Calculated properties

Crystal	Symmetry	Theory	Logarithmic average phonon frequency ω<sub>log</sub> [meV]	London penetration depth λ<sub>L</sub> in the clean limit [nm]	Intrinsic coherence length ξ<sub>0</sub> [nm]	Spread of SC gap Δ(k) over the FS [%]	λ<sub>ep</sub>⟨(ħω)²⟩ [meV²]
IrTe2	P-3m1	PBEsol	9.9	51	132	37	124